Calculated properties

| formula | space group | case | theory | remark | result |
|---|---|---|---|---|---|
| NpO2F2 | R-3m | sheet, 3 layers | LDA+U | doubtful | work function Φ 7.7 eV |
| Rb2SiF6 | Fm-3m | (110) surface, 8.9 Å film | HSE06@PBE | - | computed smallest direct gap 8.633 eV |
| MgY₂Cu₂ | P4/mbm | - | MS-B86bl | - | N(E) within ~0.4 eV of EF 0.882 states/eV per atom |
| CrAsSe | P2₁3 | Va_Cr⁰ defect, 24-atom host supercell, chemical potentials taken from the elemental phases | PBEsol | - | ΔEf 2.2 eV |